First-principles data

According to r2SCAN+U, triclinic NiNbF$_6$ (No. 2) has a formation energy of -2.90 eV/atom.
At the r2SCAN+U level, monoclinic Cs$_4$HgCrCl$_8$ (No. 12) shows a formation energy of -1.80 eV/atom.
According to DFT (PBE), Na2Gd7C4F7 (R-3m) has a formation energy of -1.96 eV/atom.
At the r2SCAN+D3 level, orthorhombic ZrTiBr$_4$ (No. 31) shows a formation energy of -1.40 eV/atom.